First-principles data

Crystal  Case  Theory  Remark  Enthalpy at 298 K relative to the separated reactants [kJ/mol]
encounter complex in the gas-phase protolytic reaction of AlH(CH3)2 with CH3CH2OH yielding AlH(CH3CH2O)(CH3) and CH4  spin singlet  PW6B95-D3(BJ)//ωB97X-D3(BJ)  not checked against measurements  -84.5
the reactant complex of the gas-phase ligand exchange W(CH3)3Cl3 + Al(CH3)3 → W(CH3)4Cl2 + Al(CH3)2Cl  singlet  ωB97M-V//ωB97X-D3(BJ)  not checked against measurements  -37.3
the reactant complex of the gas-phase protolysis Sn(N(CH3)2)4 + CH3OH → Sn(N(CH3)2)3(CH3O) + HN(CH3)2  singlet  PW6B95-D3(BJ)//ωB97X-D3(BJ)  not checked against measurements  -27.3
the product complex of the gas-phase abstraction RuF5 + CH3 → RuF4 + CH3F  quintet  PBE0-D3(BJ)//ωB97X-D3(BJ)  not checked against measurements  -255.0
an intermediate of the gas-phase ligand exchange ReF6 + BCl3 → ReClF5 + BCl2F  doublet, with both the old and the new bonds  PW6B95-D3(BJ)//ωB97X-D3(BJ)  not checked against measurements; strong spin-orbit coupling is left out  45.7
reactant complex of the gas-phase ligand exchange MoHCp(CO)3 + Al(CH3)3 → Mo(CH3)Cp(CO)3 + AlH(CH3)2  spin singlet  PBE0-D3(BJ)//ωB97X-D3(BJ)  not checked against measurements  -37.8
the reactant complex of the gas-phase abstraction ScBr3 + CH3 → ScBr2 + CH3Br  doublet  PBE0-D3(BJ)//ωB97X-D3(BJ)  not checked against measurements  -55.9
reactant complex of the gas-phase reaction Hf(MeCp)2(CH3)2 + Si(OH)(CH3)(OSiH3)2 → Hf(OSi(CH3)(OSiH3)2)(MeCp)(CH3)2 + MeCpH  singlet; second reactant: a molecular model of a silanol beside a methyl; surface modeled: a low-k organosilicate; MeCpH: 1-methylcyclopentadiene  PW6B95-D3(BJ)//ωB97X-D3(BJ)  not checked against measurements  -33.7